Calculated properties

Calculations on the (11-20) surface of alpha-NaFeO2 [R-3m] (4.6 Å film) with PBE (remark: not the ground state) yield a magnetic moment of 0.95 μB per atom.